KCd(OCN)3 (Pnma): calculated and measured properties

Density
- calculated, r2SCAN meta-GGA: 2.73 g/cm³
- calculated, r²SCAN+rVV10: 2.81 g/cm³
- lab: 2.65 g/cm³